DFT results

At the r²SCAN level, an extra Cl atom in amorphous Ru70Ta30 (mean over cells) (remark: not checked against measurements; an unconverged hop may be higher; a learned potential made the glass) shows a ZPVE correction to the permeation activation energy, Cl₂ gas reference of 0.02 eV.
At the r²SCAN level, an additional F atom in a-Ta₇₅Si₂₅ (mean of the model structures) (remark: not checked against measurements; a learned potential made the glass) shows a ZPVE correction to the permeation activation energy, F₂ gas reference of 0.02 eV.